| Formula | Case | Functional | Remark | Result |
|---|---|---|---|---|
| surface step Ni(CH2CHCH2)2* + H* → Ni(CH2CHCH2)* + CH3CHCH2* on the Al/Ni-terminated NiAl(110) surface at a preadsorbed H coverage of 10.7 nm⁻² | 0.94 nm² cell | rev-vdW-DF2 | the layer rearranges into a higher form than its reference, and a lower one may exist | stretched Ni-C bond length in the TS geometry (bond breaking) 2.88 Å; length of the forming C-H bond in the transition state 1.56 Å; imaginary frequency of the transition state (magnitude, rigid slab) 1026 cm-1; net atomic Bader charges summed over the adsorbate in the transition state -1.08 e; ZPE correction to the forward barrier -0.07 eV |
| reaction Ni(tmeda)(C2H5)Cl* → Ni(tmeda)Cl* + C2H5* on Ni(111) | tmeda: tetramethylethylenediamine | rev-vdW-DF2 | the barrier may be too low, as DFT didn't follow the whole path | stretched Ni-C bond length in the TS geometry (bond breaking) 2.44 Å; imaginary frequency of the transition state (magnitude, rigid slab) 114 cm-1; net atomic Bader charges summed over the adsorbate in the transition state -0.21 e; ZPE correction to the forward barrier -0.01 eV |